First-principles data

With HSE, we obtain for the (001) surface of BaZnCl4 in Pbcn (10.2 Å film) a mean distance to the closest neighbouring atom of 2.418 angstrom, a geometric slab thickness excluding atomic radii of 10.11 angstrom and a shortest nearest-neighbor distance of 2.257 angstrom.

With r²SCAN, we obtain for the (100) surface plane of FeIr$_{2}$ in #12 (9.3 Å film) (remark: not the ground state) a mean distance to the closest neighbouring atom of 2.569 angstrom, a geometric slab thickness excluding atomic radii of 8.095 angstrom and a shortest nearest-neighbor distance of 2.548 angstrom.

With HSE, we obtain for the (11-20) surface plane of RaO in #194 (15.5 Å film) a mean distance to the closest neighbouring atom of 2.671 angstrom, a geometric slab thickness excluding atomic radii of 13.90 angstrom and a shortest nearest-neighbor distance of 2.602 angstrom.

Calculations on the (10-11) surface plane of Y$_{2}$C electride in #166 (6.1 Å film) with r²SCAN yield a mean distance to the closest neighbouring atom of 2.356 angstrom, a geometric slab thickness excluding atomic radii of 4.560 angstrom and a shortest nearest-neighbor distance of 2.346 angstrom.

With r²SCAN, we obtain for the (100) surface of BaSn2Ge2 in I4/mmm (4.9 Å film) a mean distance to the closest neighbouring atom of 2.960 angstrom, a geometric slab thickness excluding atomic radii of 2.459 angstrom and a shortest nearest-neighbor distance of 2.719 angstrom.

Calculations on the (111) surface plane of Zr$_{3}$Sn in #221 (12.7 Å film) with r²SCAN yield a mean distance to the closest neighbouring atom of 3.087 angstrom, a geometric slab thickness excluding atomic radii of 10.66 angstrom and a shortest nearest-neighbor distance of 3.049 angstrom.

Calculations on the (110) surface plane of Ta$_{4}$Rh in #87 (15.1 Å film) with r²SCAN yield a mean distance to the closest neighbouring atom of 2.751 angstrom, a geometric slab thickness excluding atomic radii of 13.73 angstrom and a shortest nearest-neighbor distance of 2.632 angstrom.

With r²SCAN, we obtain for the (101) surface of SrNi4In2 in I4/mcm (13.8 Å film) a mean distance to the closest neighbouring atom of 2.530 angstrom, a geometric slab thickness excluding atomic radii of 13.05 angstrom and a shortest nearest-neighbor distance of 2.263 angstrom.

Calculations on the (100) surface plane of Hf$_{5}$N$_{4}$ in #87 (7.1 Å film) with r²SCAN yield a mean distance to the closest neighbouring atom of 2.134 angstrom, a geometric slab thickness excluding atomic radii of 6.331 angstrom and a shortest nearest-neighbor distance of 2.067 angstrom.

With r²SCAN, we obtain for the (11-20) surface plane of MgRh$_{3}$In$_{2}$ in #164 (8.9 Å film) a mean distance to the closest neighbouring atom of 2.692 angstrom, a geometric slab thickness excluding atomic radii of 6.971 angstrom and a shortest nearest-neighbor distance of 2.660 angstrom.

Calculations on the (11-20) surface plane of La$_{4}$Zn$_{3}$Ga in #166 (7.8 Å film) with r²SCAN yield a mean distance to the closest neighbouring atom of 3.155 angstrom and a shortest nearest-neighbor distance of 3.116 angstrom.

Calculations on the (100) surface of V3Ru5 in Pbam (5.2 Å film) with r²SCAN yield a mean distance to the closest neighbouring atom of 2.379 angstrom, a geometric slab thickness excluding atomic radii of 4.037 angstrom and a shortest nearest-neighbor distance of 2.272 angstrom.

Calculations on the (001) surface plane of ScAu$_{3}$ in #59 (5.0 Å film) with r²SCAN yield a mean distance to the closest neighbouring atom of 2.789 angstrom, a geometric slab thickness excluding atomic radii of 3.138 angstrom and a shortest nearest-neighbor distance of 2.759 angstrom.

Calculations on the (010) surface of In2PSb in Cm (6.6 Å film) with HSE yield a mean distance to the closest neighbouring atom of 2.614 angstrom, a geometric slab thickness excluding atomic radii of 5.133 angstrom and a shortest nearest-neighbor distance of 2.511 angstrom.

Calculations on the (101) surface of Ta4NbMo5 in P4/mmm (9.4 Å film) with r²SCAN yield a mean distance to the closest neighbouring atom of 2.666 angstrom, a geometric slab thickness excluding atomic radii of 8.463 angstrom and a shortest nearest-neighbor distance of 2.496 angstrom.

Calculations on the (100) surface of TlNiO3 in Pnma (8.0 Å film) with r²SCAN yield a mean distance to the closest neighbouring atom of 1.956 angstrom, a geometric slab thickness excluding atomic radii of 7.210 angstrom and a shortest nearest-neighbor distance of 1.838 angstrom.